decomposition of surface-bound SiF3 to surface-bound SiF2 and fluorine adatom on Pt(111) by RPBE//rev-vdW-DF2 (remark: not checked against measurements) => reaction energy relative to isolated adsorbed species, without coadsorbate interactions 1.60 eV
surface reaction SiH3CH3* → SiH2CH3* + H* on NiSi (111), Ni/Si-terminated, carrying 1.9 EtCp per nm² beforehand, 1.54 nm² surface supercell by r2SCAN+rVV10//rev-vdW-DF2 (remark: not checked against measurements) => reaction energy relative to isolated adsorbed species, without coadsorbate interactions -1.31 eV
reaction Ti(N(CH3)2)2Cl* → Ti(N(CH3)2)Cl* + N(CH3)2* on Si/Ti-terminated Ti5Si3(0001) by r2SCAN+rVV10//rev-vdW-DF2 (remark: this method puts whole depositions too far uphill; run without spin, with rev-vdW-DF2's change with spin added; the program warned about an electronic state) => reaction energy relative to isolated adsorbed species, without coadsorbate interactions -0.12 eV
Si(111), with one Cl on each top Si atom, etch step Br2(g) → 2 Br (near the surface, with no covalent bond to it), with none of the surface's bonds parted (the first reaction of Br2 near the Si-Si back bond of (*Si)3SiCl), 1.15 nm² cell by rev-vdW-DF2//r2SCAN+rVV10 (remark: not checked against measurements; the path was followed in a higher electronic state) => energy change from the separated reactants to the product 1.93 eV
TeO2 (amorphous), reaction Te-O + HF → Te-F + H-O of one molecule with one Te-O bond, attack on the Te of an TeO4 unit at one 2.22 Å bond chosen for a low saddle point, leaving O shared by 2 Te with a bridging angle of 132° by r2SCAN on r2SCAN+rVV10 geometries (remark: the same calculation in r2SCAN+rVV10 missed its lab check on reaction energies; a learned potential made the glass; other bonds change too; the molecule splits at another bond first) => energy of reaction from the separated gas molecule and glass, negative when energetically favored -0.23 eV
reaction HfH(cyclo[CCHCHCHCH])Cl* → Hf(cyclo[CCHCHCHCH])Cl* + H* on Hf/N-terminated HfN(100) by optB88-vdW//rev-vdW-DF2 (remark: this method puts whole depositions too far uphill) => reaction energy relative to isolated adsorbed species, without coadsorbate interactions 0.66 eV
reaction AlH2(hfac)* → AlH2* + hfac* on Al/Cu-terminated θ-CuAl2(101), hfac: hexafluoroacetylacetonate by r2SCAN+rVV10//rev-vdW-DF2 (remark: this method puts whole depositions too far uphill; the surface itself rearranges) => reaction energy relative to isolated adsorbed species, without coadsorbate interactions 0.78 eV
Ge(111) with a full layer of H, one on each top Ge atom, etch step (*Ge)GeBr3 + H(g) → *Ge• + GeHBr3(g) (H• breaking the last Ge-Ge back bond), surface unit cell of 1.25 nm² by HSE06-D3(BJ)//r2SCAN+rVV10 (remark: not checked against measurements) => overall reaction energy, separated reactants to separated products -0.22 eV, energy of the adsorbed product state with respect to the separated reactants -0.84 eV, desorption energy of the product molecule 0.62 eV